regular Si-N bond near the Si3N4/Si(001) interface, 1.8 Å into the amorphous Si3N4 from interface 1, total charge 0, reaction: among the atoms of Si-N + H2O, a step that breaks Si-N and O-H and forms Si-O and N-H
functional: r2SCAN+rVV10
remark: one path at one site in one model; a more direct path may be much lower; not checked against measurements
apparent reaction barrier measured from the isolated neutral site and gaseous H2O: 1.26 eV

polar Pca2₁ ZrO2 with anion-site C at 1.56% and charge-compensating O vacancies at 1.56% of the O sites, fully relaxed (zero stress), Zr32CO62 supercell, single ferroelectric domain, Voigt axes 1 ∥ long lattice vector and 3 ∥ P counted from fluorite
functional: DFT-r2SCAN
remark: not checked against measurements
elastic modulus C44: 78 GPa
elastic modulus C55: 72 GPa
elastic modulus C66: 103 GPa

non-crystalline Ga-Zn oxide of metal composition Ga:Zn = 1:5, Zn atom (bonded to 4 O; 3.71 Å from the defect) at an O vacancy holding one H (charge -1; as H on metal; the missing O was bonded to 2 Ga and 1 Zn; nearest metals Ga at 1.4 Å, Ga at 1.6 Å, Zn at 1.7 Å, Zn at 3.2 Å and Zn at 3.3 Å)
functional: DFT-r2SCAN
remark: not checked against measurements; a learned potential made the glass; it may ionize in a larger cell; metals trap two of the electrons, and in HSE06 such forms are almost never as stable as charge +1; without the cell's charged background, about 0.2 eV higher per unit of positive charge; with the core hole its sign may differ
initial-state contribution to the Zn 1s binding energy shift from the average over Zn atoms in the defect-free film: -0.33 eV
initial-state Zn 1s core-level binding energy shift relative to the same atom in the defect-free structure: -0.08 eV

the gas-phase protolysis TiH3F + H2 → TiH4 + HF
functional: CCSD(T)//ωB97X-D3(BJ)
remark: the same calculation in ωB97M-V missed its lab check on transition metals' reaction enthalpies
enthalpy of reaction at 298 K: 234.2 kJ/mol

amorphous multicomponent oxide with In, Ga and Zn cations in a mole ratio of 3:2:1, O atom (bonded to 1 In and 2 Ga at 1.86 to 2.23 Å), pristine structure from quench run 4
functional: DFT-r2SCAN
remark: such values missed their lab check; a learned potential made the glass; the sign means little, as η is near 1
¹⁷O C_Q: -4.05 MHz
asymmetry parameter of the nuclear quadrupole interaction: 0.95

monoclinic O2Zr (P2_1/c), F–Ti complex (F_O–Ti_Zr), lowest-energy structure taken separately for each charge
functional: DFT-HSE06
remark: the supercell may bias an open shell's anisotropy; not checked against measurements
gradient of formation energy against tensile biaxial strain, (001) plane, charge -1, p-type limit (EF at VBM): -61 meV/%
slope of defect formation energy vs. tensile strain, uniaxial stress along [100], charge -1, Fermi level at the valence band edge: -48 meV/%

non-crystalline Ga-Zn oxide of metal composition Ga:Zn = 2:1, O atom (bonded to 1 Ga and 2 Zn at 1.85 to 1.95 Å), pristine structure from quench run 7
functional: HSE06 on r2SCAN geometries
remark: such values missed their lab check; a learned potential made the glass; the sign means little, as η is near 1
¹⁷O C_Q: -5.38 MHz

GaN (P6_3mc), Be substituting for Ga at an a-type threading edge dislocation (TED), Burgers vector 1/3⟨11-20⟩, line along [0001], glide plane (1-100), core structure: 8 ring, one defect per 10.4 Å of line
functional: DFT-r2SCAN
remark: this method missed its lab check in Si
binding energy to the dislocation in charge state -1 (positive = attractive): 1.75 eV